At the HSE06 hybrid DFT level, Tl2ThTe3 (space group P21/m) shows a calculated Eg^dir of 1.26 eV and a calculated electronic band gap Eg with SOC included of 1.09 eV.
At the HSE06 hybrid DFT level, Zn2Si2SbAs3 (space group C2) shows a calculated Eg^dir of 1.39 eV.